Calculated properties

silicon (Fd-3m), Cl interstitial at the Lomer dislocation, Burgers vector 1/2⟨110⟩, line along ⟨110⟩, glide plane (001), core structure: 5/7 ring, one defect per 15.4 Å of line; r2SCAN (remark: the crystal between the cell's cores is strongly sheared); d_NN(Cl) at the dislocation core, q = +1: 2.21 Å; net atomic charge of Cl at the dislocation core from Löwdin population analysis, charge state +1: -0.06 e; distance of the lowest-energy site from the dislocation core centre, charge state +1: 1.8 Å; excess Voronoi cell volume in the defect-free core at its preferred segregation site (charge state +1): 10.2 %
tungsten (Im-3m), Cl interstitial at the 1/2⟨111⟩ 71° mixed dislocation, Burgers vector 1/2⟨111⟩, line along ⟨111⟩, glide plane (110), one defect per 8.2 Å of line; PBEsol; nearest-neighbor distance of Cl in the bulk: 2.13 Å; Löwdin partial charge of Cl in bulk material: 0.62 e
iridium (Fm-3m), chlorine interstitial at the 60-degree dislocation with a 1/2⟨110⟩ Burgers vector, Burgers vector 1/2⟨110⟩, line along ⟨110⟩, glide plane (111), one defect per 8.1 Å of line; PBEsol; nearest-neighbor distance of Cl in the bulk: 2.06 Å; Löwdin partial charge of Cl in bulk material: 0.58 e
Rh (Fm-3m), interstitial Cl at the 1/2⟨110⟩ 60° dislocation, Burgers vector 1/2⟨110⟩, line along ⟨110⟩, glide plane (111), one defect per 8.0 Å of line; PBEsol; nearest-neighbor distance of Cl in the bulk: 2.13 Å; Löwdin partial charge of Cl in bulk material: 0.61 e
molybdenum (Im-3m), Cl_i at the pure screw dislocation, b = (1/2)⟨111⟩,, Burgers vector 1/2⟨111⟩, line along ⟨111⟩, one defect per 8.1 Å of line; PBEsol; shortest bond length of Cl at the dislocation core: 2.25 Å; Löwdin Q(Cl), core site: 0.50 e; distance of the lowest-energy site from the dislocation core centre: 1.4 Å; excess Voronoi cell volume at its preferred segregation site in the solute-free core: 2.8 %
germanium (Fd-3m), Cl interstitial at the 90° Shockley partial dislocation, Burgers vector 1/6⟨112⟩, line along ⟨110⟩, glide plane (111), core structure: glide set, with the double-period reconstruction, one defect per 16.1 Å of line; r2SCAN; d_NN(Cl) at the dislocation core, q = -1: 2.78 Å; net atomic charge of Cl at the dislocation core from Löwdin population analysis, charge state -1: -0.32 e; distance of the lowest-energy site from the dislocation core centre, charge state -1: 1.9 Å; excess Voronoi cell volume in the defect-free core at its preferred segregation site (charge state -1): 3.8 %